Simulation summary

Calculations on Hf-site Al paired with a H interstitial defect in o-hafnia (space group #29) (in its lowest form at each charge) with r2SCAN (remark: not checked against measurements) yield a relaxation volume of the defect with charge 0 of -0.8 Å3, a biaxial strain coefficient of the formation energy, (001) plane, tensile strain positive, charge state q = 0 of 33 meV/% and a formation energy change per unit tensile strain under [100] uniaxial stress, defect charge 0 of -56 meV/%.
With r2SCAN, we obtain for a vacancy on the Ca sublattice in calcium monosilicide (space group #63) a relaxation volume V_rel calculated with a supercell of 192 lattice sites of -2.2 Å3 and a separation between the vacancy center and the closest silicon atom of 3.12 angstrom.
Calculations on C-site F paired with C-site N in 4H-silicon carbide (in its lowest form at each charge) with DD-r2SCAN (remark: the pair may not be bound; not checked against measurements) yield an Ω_rel for q = +2 with E_F at the valence-band maximum of 1.5 Å3, a relaxation volume (charge state +2, electron reservoir at the CBM) of 2.5 Å3, a strain derivative of the defect formation energy, dE_f/dε, for biaxial tension in the (001) plane, q = +2, E_F at the VBM of -50 meV/%, a rate of change of the formation energy with uniaxial-stress tensile strain along [100], q = +2, Fermi energy at the valence band edge, lowest value over orientations of -91 meV/% and a max ∂E_form/∂ε for [100] uniaxial stress, tension positive, maximum taken over orientations, charge state q = +2, ε_F = VBM of 107 meV/%.
With r2SCAN, we obtain for Ga on Mo's site in Mo (space group Im-3m) (remark: the same calculation in PBEsol missed its lab check) a relaxation volume ΔV_rel of -1.4 Å3, a formation energy sensitivity to equibiaxial tensile strain in the (110) plane, ∂E_form/∂ε of 27 meV/% and a slope of defect formation energy vs. axial tensile strain, uniaxial stress in the [100] direction of 12 meV/%.
Calculations on interstitial He in TiN (space group Fm-3m) (most stable site, He next to 4 N and 4 Ti) with r2SCAN (remark: rough, from a coarse k-mesh) yield a relaxation volume ΔV_rel of 6.4 Å3.
Calculations on C interstitial migration in platinum dialuminide (space group #225) (at the highest saddle for diffusion in three dimensions, C next to 2 Al and 2 Pt) with r2SCAN (remark: rough, from a coarse k-mesh) yield a relaxation volume ΔV_rel of 8.6 Å3.
Calculations on F on O's site next to N on O's site in rutile GeO2 (space group P42/mnm) (in its lowest form at each charge) with DD-r2SCAN (remark: not checked against measurements) yield a relaxation volume of the defect with charge 0 of 3.4 Å3, a biaxial strain coefficient of the formation energy, (001) plane, tensile strain positive, charge state q = 0 of -73 meV/% and a formation energy change per unit tensile strain under [100] uniaxial stress, defect charge 0 of -19 meV/%.
Calculations on a La interstitial defect in beta-silicon nitride (in the lowest form on its migration path) with PBEsol (remark: not checked against measurements) yield an Ω_rel for q = +3 with E_F at the valence-band maximum of 8.4 Å3 and a relaxation volume (charge state +3, electron reservoir at the CBM) of 14.7 Å3.
With r2SCAN, we obtain for Pd on Si's site in α-quartz SiO2 (space group P3221) (in its lowest form at each charge) (remark: not checked against measurements) an Ω_rel for q = -1 with E_F at the valence-band maximum of 15.9 Å3 and a relaxation volume (charge state -1, electron reservoir at the CBM) of 0.9 Å3.
Calculations on a vacancy of Ga next to interstitial H in wurtzite GaN (space group P63mc) (in its lowest form at each charge) with r2SCAN (remark: not checked against measurements) yield an Ω_rel for q = -1 with E_F at the valence-band maximum of 1.5 Å3, a relaxation volume (charge state -1, electron reservoir at the CBM) of -4.2 Å3, a strain derivative of the defect formation energy, dE_f/dε, for biaxial tension in the (001) plane, q = -1, E_F at the VBM of 16 meV/%, a rate of change of the formation energy with uniaxial-stress tensile strain along [100], q = -1, Fermi energy at the valence band edge, lowest value over orientations of 0 meV/% and a max ∂E_form/∂ε for [100] uniaxial stress, tension positive, maximum taken over orientations, charge state q = -1, ε_F = VBM of 16 meV/%.
With r2SCAN, we obtain for Ga-site Pd in β-gallium(III) oxide (in its lowest form at each charge) (remark: not checked against measurements) a relaxation volume of the defect with charge 0 of 4.7 Å3.
Calculations on a C interstitial defect in bcc tungsten (in the lowest form on its migration path) with RPBE (remark: the same calculation in PBEsol missed its lab check) yield a relaxation volume ΔV_rel of 8.4 Å3.
With HSE06, we obtain for O-site C paired with O-site N in monoclinic zirconium dioxide (in its lowest form at each charge) (remark: not checked against measurements) an Ω_rel for q = +1 with E_F at the valence-band maximum of 1.7 Å3, a relaxation volume (charge state +1, electron reservoir at the CBM) of 1.1 Å3, a strain derivative of the defect formation energy, dE_f/dε, for biaxial tension in the (001) plane, q = +1, E_F at the VBM of 51 meV/% and a rate of change of formation energy with axial tensile strain, stress applied along [100] only, charge +1, electron chemical potential at the valence band maximum of -8 meV/%.
With r2SCAN, we obtain for a substitutional Ta atom in diamond cubic silicon (in its lowest form at each charge) an Ω_rel for q = -1 with E_F at the valence-band maximum of 9.1 Å3, a relaxation volume (charge state -1, electron reservoir at the CBM) of 12.0 Å3, a strain derivative of the defect formation energy, dE_f/dε, for biaxial tension in the (001) plane, q = -1, E_F at the VBM of -70 meV/% and a rate of change of formation energy with axial tensile strain, stress applied along [110] only, charge -1, electron chemical potential at the valence band maximum of -33 meV/%.
With r2SCAN, we obtain for a native Mo interstitial in molybdenum disilicide (space group #139) (remark: a host atom left its site as it relaxed) a relaxation volume V_rel calculated with a supercell of 225 lattice sites of 28.3 Å3 and a nearest defect atom–Si distance of 2.36 angstrom.
Calculations on O-site P in alpha-aluminum oxide (space group #167) (in its lowest form at each charge) with r2SCAN (remark: not checked against measurements) yield an Ω_rel for q = -1 with E_F at the valence-band maximum of 19.5 Å3, a relaxation volume (charge state -1, electron reservoir at the CBM) of 11.6 Å3, a strain derivative of the defect formation energy, dE_f/dε, for biaxial tension in the (001) plane, q = -1, E_F at the VBM of -595 meV/%, a rate of change of the formation energy with uniaxial-stress tensile strain along [100], q = -1, Fermi energy at the valence band edge, lowest value over orientations of -219 meV/% and a max ∂E_form/∂ε for [100] uniaxial stress, tension positive, maximum taken over orientations, charge state q = -1, ε_F = VBM of -192 meV/%.
Calculations on a substitutional Be atom in ferrite (iron) with RPBE (remark: this method missed its lab check) yield a relaxation volume ΔV_rel of -1.1 Å3, a formation energy sensitivity to equibiaxial tensile strain in the (110) plane, ∂E_form/∂ε of 13 meV/% and a slope of defect formation energy vs. axial tensile strain, uniaxial stress in the [100] direction of 4 meV/%.
Calculations on a native Os interstitial in Os2Al3 intermetallic (space group #139) (in an open site, not as a dumbbell, lowest such form found) with r2SCAN yield a relaxation volume V_rel calculated with a supercell of 125 lattice sites of 29.1 Å3 and a QTAIM charge of the Os interstitial atom of -1.50 e.
With r2SCAN, we obtain for Al-site Cu in titanium trialuminide (space group #139) (the 2b Al site, D022 structure) a relaxation volume V_rel calculated with a supercell of 256 lattice sites of -2.0 Å3, a nearest defect atom–Ti distance of 2.73 angstrom and a Bader charge of the Cu defect atom of -0.84 e.
Calculations on Ge on Ni's site in B2 NiAl (space group Pm-3m) with RPBE (remark: not checked against measurements) yield a relaxation volume ΔV_rel of 8.3 Å3, a formation energy sensitivity to equibiaxial tensile strain in the (001) plane, ∂E_form/∂ε of -53 meV/% and a slope of defect formation energy vs. axial tensile strain, uniaxial stress in the [100] direction of -16 meV/%.
Calculations on Y-site Al in cubic yttria (in its lowest form at each charge) with r2SCAN (remark: not checked against measurements) yield an Ω_rel for q = +1 with E_F at the valence-band maximum of -11.7 Å3 and a relaxation volume (charge state +1, electron reservoir at the CBM) of -7.4 Å3.
Calculations on Al-site In paired with a vacancy on the Al sublattice in 2H-aluminum nitride (in the lowest form on its migration path) with PBEsol (remark: a rival form or path lies close; not checked against measurements) yield an Ω_rel for q = -3 with E_F at the valence-band maximum of 13.4 Å3 and a relaxation volume (charge state -3, electron reservoir at the CBM) of -6.4 Å3.
Calculations on interstitial C in Al3Y (space group P63/mmc) with r2SCAN yield a relaxation volume V_rel calculated with a supercell of 288 lattice sites of 5.1 Å3, a nearest defect atom–Al distance of 2.02 angstrom and a Bader charge of the C defect atom of -2.69 e.
With HSE06, we obtain for Zn-site Al paired with Zn-site Li in IGZO (space group #10) (with its cations ordered, in its lowest form at each charge) (remark: not checked against measurements) an Ω_rel for q = +1 with E_F at the valence-band maximum of -4.1 Å3 and a relaxation volume (charge state +1, electron reservoir at the CBM) of -0.4 Å3.